Compound, Symmetry, Functional, Result, experiment
orthorhombic lead monoxide, -, r2SCAN and r2SCAN+rVV10, static dielectric constant 75.2, "static permittivity 25.9 (β-PbO massicot, orthorhombic)"
nickel digermanide (NiGe2), Cmce, DFT (r2SCAN), superconducting gap 0.051 meV; London penetration depth 44 nm; coherence length 2000 nm; Sommerfeld coefficient with phonon enhancement 3.6 mJ/(K² mol of formula units); states of both spins at Fermi level 0.36 per eV per atom; plasma energy 5.3 eV, -